We ran SG4 on CsCl-type InRh ((001) plane strained biaxially by +3%) and found that its electronic DOS in a window of about ±0.2 eV centered on the Fermi energy is 0.532 states/eV per atom, its Fermi-surface average of vF is 4.187 10⁵ m/s, its energy relative to the unstrained structure is 11.44 meV/atom and its mean biaxial stress (tension positive) is 5.303 GPa.
We ran DFT-PBEsol on Ni2Nb5 (#139) (under 16 GPa) and found that its electronic DOS in a window of about ±0.2 eV centered on the Fermi energy is 0.940 states/eV per atom.
When Pd5YGe2 (#71) is calculated with vdW-DF3-opt2, the electronic DOS in a window of about ±0.2 eV centered on the Fermi energy is 0.425 states/eV per atom.
We ran optB86b-vdW on Ir4TaCa2Si3 (#115) and found that its electronic DOS in a window of about ±0.2 eV centered on the Fermi energy is 0.587 states/eV per atom.